Calculated properties

HSE06 ΔSCF on r²SCAN geometries predicts that an O atom (of a hydroxyl; neighbours In at 2.22 Å (which has 6 O), In at 2.25 Å (6 O), Zn at 2.32 Å (5 O); H at 0.976 Å; 0.98 Å from the defect) at interstitial H (charge +1; as a hydroxyl; nearest metals Zn at 2.3 Å, In at 2.7 Å, In at 2.7 Å, In at 2.8 Å and Zn at 3.0 Å) in InGaZnO4 quenched into the amorphous state at 3 K ps⁻¹ (remark: a learned potential made the glass; without the cell's charged background, about 0.2 eV higher per unit of positive charge) has an O 1s XPS binding energy shift vs. the mean over O atoms in the defect-free film of 1.03 eV.
r²SCAN-D4//ωB97X-D3(BJ) gives the gas-phase oxygen transfer MoI4 + N2O → MoOI4 + N2 (remark: the same calculation in ωB97M-V missed its lab check on transition metals' reaction enthalpies) a ΔH_rxn at 298 K of -235.9 kJ mol⁻¹.
PBEsol predicts that an ordered alloy with Fe on 1 of 8 Al sites in AlN in P63mc (wurtzite structure, neutral Al7FeN8 cell of symmetry P3m1, in tension along [0001], other stresses relaxed) has a true stress σ at a tensile strain of 1% of 2.97 GPa, a true stress σ at a tensile strain of 2.5% of 7.60 GPa, a true stress σ at a tensile strain of 5% of 15.5 GPa, a true stress σ at a tensile strain of 7.5% of 23.2 GPa, a true stress σ at a tensile strain of 10% of 30.2 GPa and a true stress σ at a tensile strain of 12.5% of 35.8 GPa.
r²SCAN predicts that an In atom (neighbours O at 2.06, 2.13, 2.16, 2.32 and 2.34 Å; nearest metal Zn at 2.98 Å; 2.13 Å from the defect) at an O vacancy (charge +1; the missing O was bonded to 2 In, 1 Ga and 1 Zn; nearest metals Ga at 1.9 Å, In at 2.1 Å, Zn at 2.5 Å, In at 2.7 Å and Ga at 3.0 Å) in amorphous In-Ga-Zn oxide (In:Ga:Zn = 1:1:2) (remark: a learned potential made the glass; this form is never the stable one in HSE06) has a s-channel spin population in the atom's projector augmented-wave sphere of 0.027 electrons, an α minus β p-electron population in the atom's PAW sphere of 0.022 electrons and a local d spin magnetization in the PAW sphere of 0.007 electrons.
PBE0-D3(BJ)//ωB97X-D3(BJ) gives the gas-phase dissociative ionization e⁻ + ZrO2 → ZrO + O⁺ + 2 e⁻ (remark: not checked against measurements; a ground state's spin is unsure) a thermochemical threshold Eth(0 K) of 20.22 eV.
HSE06-D3//r²SCAN+rVV10 gives benzotriazole adsorbed on amorphous SiO2 with 4.1 F per nm² (coverage 0.69 per nm², intact) (remark: not checked against measurements; one small patch, and a learned potential made the glass; the surface is metastable, as it has a lower form) an Ead (negative values indicate attraction to the surface) of -0.89 eV.
HISS + transition-state theory with r²SCAN prefactors gives interstitial H in amorphous In-Ga-Zn oxide (In:Ga:Zn = 5:1:3) (168-atom sample no. 4) (remark: a learned potential made the glass; the activation energy is too high, to judge by measurements) an Ea of defect diffusion in charge state +1, 100–400 °C of 1.39 eV and a log D0 (base 10, D0 in cm²/s) from the Arrhenius relation D = D0 exp(-Ea/kT), q = +1, 100 to 400 °C of -2.0.
r²SCAN+rVV10 gives the 90° head-to-tail DW on (011) in o-Hf0.75Zr0.25O2 (Pca2_1) (a twin that exchanges b and c, by the operation (-a,c,b), cations ordered with one Zr in each 12-atom cell) (remark: not checked against measurements) a calculated Eg (of a single domain, on the supercell's k-mesh) of 4.70 eV, a calculated Eg (with the walls, on the supercell's k-mesh) of 4.31 eV, a valence-band offset relative to a single domain of 0.09 eV, an Ec − Ec(single domain) of -0.29 eV and a size of the potential step across the wall of 0.36 eV.
RPBE gives the Σ3 (111)[1-10] symmetric tilt grain boundary in CsCl-type NiAl (pulled along its normal at 0 K with the lateral lattice held, 32-site bicrystal 4.0 Å across at its narrowest with boundaries 14 Å apart) (remark: not checked against measurements) a change in the ideal tensile strength from the perfect crystal's (that being pulled the same way in its smallest cell) of -12.5 %.
LAK on r²SCAN geometries predicts that Ge (Fd-3m) substitutionally doped with 1.4×10²¹ cm⁻³ Sb (3.12 at.%) (periodic arrangement of neutral dopant atoms, undoped bulk r2SCAN cell dimensions, without spin-orbit coupling, E_CBM evaluated at L) (remark: the same calculation in HSE06 missed its lab check; the sampled k-points may miss some valleys) has an absorption-edge blueshift for the pristine host with as many added electrons and a uniform compensating background of 0.470 eV, a m*_opt (undoped host + jellium, same electron concentration) of 0.214 mₑ and a Drude plasma frequency of the pristine host with the same electron concentration and a uniform compensating background of 2.97 eV.
r²SCAN gives a Si vacancy in the core of the 90° partial dislocation of Shockley type in silicon (Si) in Fd-3m, cubic (Burgers vector 1/6⟨112⟩, line along ⟨110⟩, glide plane (111), core structure: glide set, with the double-period reconstruction, one defect per 15.4 Å of line) (remark: this method missed its lab check) a binding energy to the dislocation (positive = attractive) at a Fermi level 0.07 eV above the VBM of 2.02 eV and a binding energy to the dislocation (positive = attractive) at a Fermi level 0.59 eV above the VBM of 1.99 eV.
transition-state theory with Eckart tunneling on CCSD(T)//ωB97X-D3(BJ) gives the protonolysis reaction SiHCl3(g) + HCOOH(g) → SiCl3OCHO(g) + H2(g) (remark: the same calculation in ωB97M-V missed its lab check on rates) a log₁₀ of the rate coefficient in cm³ molecule⁻¹ s⁻¹ at 100 °C in the high-pressure limit of -29.3, a log₁₀ of the rate coefficient in cm³ molecule⁻¹ s⁻¹ at 200 °C in the high-pressure limit of -26.1, a log₁₀ of the rate coefficient in cm³ molecule⁻¹ s⁻¹ at 300 °C in the high-pressure limit of -24.1 and a log₁₀ of the rate coefficient in cm³ molecule⁻¹ s⁻¹ at 400 °C in the high-pressure limit of -22.6.
harmonic transition-state theory on rev-vdW-DF2 gives MoO(NH)Cl3* → MoOCl3* + NH* on the Mo/N-terminated β-Mo2N(001) surface (remark: this method missed its lab check on barriers) a log10 of the forward rate constant in s⁻¹ at 200 °C of 1.9, a log10 of the forward rate constant in s⁻¹ at 300 °C of 3.9, a log10 of the forward rate constant in s⁻¹ at 400 °C of 5.3 and a log10 of the backward rate constant in site⁻¹ s⁻¹ at 300 °C and unit coverages of -2.6.
RPBE on rescaled PBEsol geometries predicts that a free-standing 0.45 nm diameter [100] nanowire of CoAl in Pm-3m (4 atoms per repeat, as Al2Co2) (remark: this method missed its lab check on elements' work functions) has a work function Φ of 3.85 eV.
PBE0-D3(BJ)/SMD//B3LYP-D4 predicts that the cleavage of the Si–O bond in the Ga silicate model cluster Si(OH)3-OGa(OH)2(H2O) by aqueous HF in the presence of H3O⁺ (with 3 extra water molecules treated explicitly, 1 mol L⁻¹ preassembled etchant, via an associative pathway) (remark: this method missed its lab check; in ωB97M-V/SMD it lies below a neighboring minimum, so is no barrier from that side; includes the metal's uptake of water; the metal may hold too few waters; forms with a further bridge, which can be much lower, were left out) has a ΔG(TS4) vs. separated reactants (H transfer, 25 °C) of -2.6 kJ mol⁻¹.
r²SCAN+rVV10 predicts that BuSH adsorbed on Ru(0001), with a full layer of H in fcc hollows (molecular adsorbate, areal density 0.99 nm⁻²) has a Bader charge on the adsorbate (net, positive for electron loss) of 0.07 e and a ΔΦ_ads of -0.54 eV.
r²SCAN gives C substituting for Si at the coincidence interface of tetragonal WSi2(110) with Ti-terminated TiN(111) (substituting on the most open Si site, one solute atom per 0.71 nm², matched at 4:9 surface cells, rotated by 0.2°, TiN strained by 1.2% and 0.4%) (remark: not checked against measurements; an idealized interface, with no sites tried inside the TiN; the solute relaxes over 1 Å off that site) an E_seg vs. substitutional solute in bulk WSi2 (E_seg < 0: segregation favored) of -1.36 eV.
LDA predicts that Sr and Si co-doped wurtzite AlN (8.33% and 8.33% of cation sites, respectively) (zero external stress, random alloy modelled by one Al40Sr4Si4N48 SQS) (remark: not checked against measurements) has an a of 3.136 Å and a lattice constant c of 5.041 Å.
CCSD(T)//ωB97X-D3(BJ) predicts that the reaction CS2(g) + e⁻ → CS⁻(g) + S(g) (remark: not checked against measurements) has a thermochemical threshold Eth(0 K) of 4.41 eV.
HISS predicts that non-defect In-O bond near the interface of a-InGaZnO4 covered by a-Al2O3 (3.3 Å into the amorphous InGaZnO4 from interface 2, total charge 0, reaction: In-O + H2O → In-OH + H-O) (remark: one path at one site in one model; may include a change elsewhere in the stack; the products have a lower arrangement; not checked against measurements) has an activation energy of the reverse reaction of 0.09 eV and a reaction energy of 0.41 eV.
RPBE on rescaled r²SCAN geometries gives a free-standing 0.85 nm thick (110) film of IrAl in Pm-3m (4 atomic layers) (remark: not checked against measurements) a formation energy per atom relative to the parent bulk crystal at 0 K of 0.353 eV per atom and a (E − E_bulk)/A at 0 K (A the nominal surface area) of 1.74 J m⁻².
rev-vdW-DF2 predicts that an adlayer of CO on Si-terminated NiSi2(111) (1.15 nm² cell) (remark: not checked against measurements; at best metastable in rev-vdW-DF2) has an average chemisorption or physisorption energy per adsorbate at 7.8 per nm², negative if bound of -0.33 eV and an average chemisorption or physisorption energy per adsorbate at 9.5 per nm², negative if bound of -0.34 eV.
r²SCAN with spin–orbit coupling + Boltzmann transport predicts that LiIr in P-6m2 (remark: the same calculation in r2SCAN missed its lab check) has an electron mean free path λ along a at 295 K, from the ρλ product and the phonon-limited resistivity of 6.24 nm, an electron mean free path in the c direction at 295 K, as the ρλ product over the electron-phonon resistivity of 3.38 nm, a current-weighted electron mean free path along the a axis at 295 K of 7.64 nm and a current-weighted electron MFP along c at 295 K of 5.34 nm.
PBE0-D3(BJ)//ωB97X-D3(BJ) predicts that the dissociation of gaseous W(PF3) into W and PF3 (remark: not checked against measurements; includes a large, rough spin-orbit shift; a ground state's spin is unsure) has a bond dissociation energy at 0 K of 1.01 eV.